Computed values

With GW (G0W0 from r2SCAN), we obtain for PbP2O6 (C2/m) a calculated band gap Eg of 6.29 eV. With vdW-DF3-opt2, we obtain for hexagonal-diamond germanium (P63/mmc) (-2% strain applied along the [1-100] axis) a calculated band gap Eg of 0.00 eV. Calculations on CaAlGa3O7 (P1) (+1% strain applied along the [010] axis) with rev-vdW-DF2 yield a calculated band gap Eg of 2.92 eV. Calculations on CdHgSTe (R3m) (-3.6% equibiaxial strain in (10-10), other strain components zero) with DFT-HSE06 yield a calculated band gap Eg of 0.00 eV.